First-principles data

1. SrCaPt2Ge6 in Amm2, on the lattice of BaSrPt2Ge6: PET-OMat-S (machine-learned potential) (remark: without LO-TO splitting) highest optical phonon frequency at Γ 225 cm-1